Compound & Space group & Case & Functional & Remark & Result \\
\hline
monoclinic BaBiO$_3$ & No. 12 & +1.5% uniaxial strain parallel to [001] & r2SCAN & - & longest distance from Bi to its first shell of neighbours 2.311 Å; mean transverse strain -0.477 % \\
Ta$_2$Nb$_7$ & No. 12 & - & PBEsol & - & volume 17.5 Å³ per atom \\
NaLiNb$_2$S$_4$ & No. 164 & - & r2SCAN+D3(BJ) & - & mean electron effective mass 0.59 electron masses \\
InGa$_4$AlP$_6$ & No. 25 & +2% uniaxial strain parallel to [001] & r2SCAN & - & hole mass (harmonic mean over directions) 0.253 m_e; energy relative to the unstrained cell 2.488 meV/atom; uniaxial stress, positive in tension 1.995 GPa \\
Hf$_2$CN$_4$ & No. 164 & - & PBEsol & - & hole mass (harmonic mean over directions) 1.346 m_e; shear modulus (Hill average) 33.26 GPa; Young's modulus (Hill average) 94.04 GPa; elastic constant C11 239.2 GPa; elastic constant C12 168.7 GPa \\
HfZr2Pd4As4 & Pm & - & TPSS & doubtful: the average over energy may be far from the value at the Fermi level itself, and can even change the other way & density of states within about 0.4 eV of the Fermi level 0.238 states/eV per atom \\
Pt$_3$Si & No. 12 & under biaxial strain of +0.75% in the (001) plane & HSEsol & - & density of states within about 0.2 eV of the Fermi level 0.142 states/eV per atom \\
RbBaTeF & No. 129 & - & PET-MAD-S 1.6+D3(BJ) (machine-learned potential) & - & elastic constant C44 15.49 GPa; Poisson's ratio (Hill average) 0.288; longitudinal speed of sound in a polycrystal 3.104 km/s; transverse speed of sound in a polycrystal 1.694 km/s; elastic Debye temperature 177.6 K \\
Na$_6$AsPS$_8$ & No. 6 & - & r2SCAN & - & shortest distance from P to its first shell of neighbours 2.038 Å; longest distance from P to its first shell of neighbours 2.047 Å \\
MgHf$_3$N$_4$ & No. 139 & +2.25% uniaxial strain parallel to [001] & r2SCAN+rVV10 & - & density of states within about 0.2 eV of the Fermi level 0.188 states/eV per atom \\
Sc2Ni9Ga & P4/mmm & -1.2% biaxial strain in the (001) plane & HSE06 & doubtful: the cells may be in different spin or electronic states, so their differences needn't come from the stated change & volume 12.0 Å³ per atom \\
AuCuPdSn & No. 40 & - & PET-OMat-S (machine-learned potential) & - & formation energy -0.21 eV per atom \\